compound  space group  case  functional  remark  result
rutile SnO2  -  V(Sn)–Ta(Sn), -2 charge state, S = 1/2, symmetry close to C1  r2SCAN on HSE06 geometries  -  sum of O atomic spin populations 1.02 electrons; sum of Sn atomic spin populations -0.02 electrons; sum of Ta atomic spin populations 0.00 electrons
monoclinic ZrO2  -  Pd(Zr) center, -3 charge state, S = 1/2, symmetry close to C1  HSE06  -  sum of O atomic spin populations 0.20 electrons; sum of Pd atomic spin populations 0.77 electrons; sum of Zr atomic spin populations 0.03 electrons
rutile TiO2  P42/mnm  Tc on Ti's site, charge -1, spin 1, about D2h symmetry  DD-PBE0 on HSE06 geometries  -  sum of O atomic spin populations 0.34 electrons; sum of Tc atomic spin populations 1.63 electrons; sum of Ti atomic spin populations 0.03 electrons
cubic Y2O3  Ia-3  Si on Y's site, charge 0, spin 1/2, on the Y site with 6 O at a mean 2.28 Å, about C1 symmetry  DD-PBE0 on HSE06 geometries  this charge is never the stable one  sum of O atomic spin populations 0.38 electrons; sum of Si atomic spin populations 0.01 electrons; sum of Y atomic spin populations 0.62 electrons